Simulation summary

monoclinic HfO2, Sc–Cu complex (Sc_Hf–Cu_i), charge +1, spin 1/2, about C1 symmetry, nucleus: Cu with 4 O at 1.90 to 1.93 Å, 1 Sc at 2.51 Å and 1 Hf at 2.59 Å, part of the defect and with the most spin; r2SCAN on HSE06 geometries (remark: transition-metal guests' couplings missed their lab check; much of the isotropic part may be the PAW potential's error; the orbital term is left out, and may be large); Fermi contact contribution to the ⁶³Cu hyperfine coupling: -347 MHz
c-BN, Cu atom occupying a B lattice site, charge +1, spin 3/2, about Td symmetry, nucleus: Cu with 4 N at 1.80 Å, part of the defect and with the most spin; HSE06 hybrid DFT (remark: transition-metal guests' couplings missed their lab check; much of the isotropic part may be the PAW potential's error; the orbital term is left out, and may be large); Fermi contact contribution to the ⁶³Cu hyperfine coupling: -238 MHz
Ge, Cu substitutional (Cu_Ge), at the measured lattice, charge 0, spin 1/2, about Cs symmetry, nucleus: Cu with 4 Ge at 2.30 to 2.38 Å, part of the defect and with the most spin; HSE06 hybrid DFT (remark: transition-metal guests' couplings missed their lab check; probably depends on the cell's size; sensitive to the k-mesh; much of the isotropic part may be the PAW potential's error; rough, as it's sensitive to the k-mesh; the orbital term is left out, and may be large); Fermi contact contribution to the ⁶³Cu hyperfine coupling: -39.0 MHz
ZnO, Cu–In complex (Cu_Zn–In_Zn), charge +1, spin 1/2, about C1 symmetry, nucleus: Cu with 4 O at 1.91 to 2.14 Å, part of the defect and with the most spin; PBEsol on HSE06 geometries (remark: transition-metal guests' couplings missed their lab check; much of the isotropic part may be the PAW potential's error; the orbital term is left out, and may be large); Fermi contact contribution to the ⁶³Cu hyperfine coupling: -141 MHz